Computed values

Crystal; System; Theory; Remark; Bader charge of Zr (ground state) [e]; Change in the Bader charge of Zr (from the perfect crystal) [e]
m-ZrO2; O-site vacancy (V_O), charge 0, on the O site with 4 Zr at 2.15 to 2.27 Å, atom: Zr with 6 O at 2.05 to 2.26 Å, 2.2 Å from the defect; r²SCAN; the vacancy's electrons may be shared out unevenly; 2.06; -0.60